Computed values

formula & space group & system & functional & result \\
\hline
α-quartz SiO2 & P3221 & C on O's site next to interstitial F, charge 0, spin 1/2, about C1 symmetry, nucleus: F with 1 C at 1.36 Å, part of the defect, 1.36 Å from the atom with the most spin & HSE06 & net spin within the atom's Voronoi cell 0.102 electrons; spin-up minus spin-down s occupation in the atom's PAW sphere 0.001 electrons; p contribution to the site's PAW-sphere spin magnetisation 0.086 electrons \\
4H-SiC & P63mc & Cr on Si's site, 4H polytype, charge +1, spin 1/2, on the hexagonal site of Si, about C1 symmetry, nucleus: C with 1 Cr at 1.89 Å and 3 Si at 1.90 to 1.92 Å, 1.89 Å from the atom with the most spin, mean of 3 alike & r2SCAN on HSE06 geometries & net spin within the atom's Voronoi cell -0.040 electrons \\
beta-Si3N4 & - & pair made of Mg incorporated on the Si sublattice and O incorporated on the N sublattice, charge 0, spin 1/2, on the N site with 3 Si at a mean 1.74 Å, about C1 symmetry, nucleus: Mg with 3 N at 1.91 to 2.00 Å and 1 O at 1.96 Å, part of the defect, 2.0 Å from the atom with the most spin & PBEsol on HSE06 geometries & net spin within the atom's Voronoi cell -0.001 electrons \\
zinc-blende SiGe & F-43m & N on Si's site, an ordered alloy, charge 0, spin 1/2, about Td symmetry, nucleus: Ge with 4 Si at 2.40 to 2.43 Å, 4.1 Å from the atom with the most spin, mean of 12 alike & DD-PBE0 on HSE06 geometries & net spin within the atom's Voronoi cell 0.012 electrons \\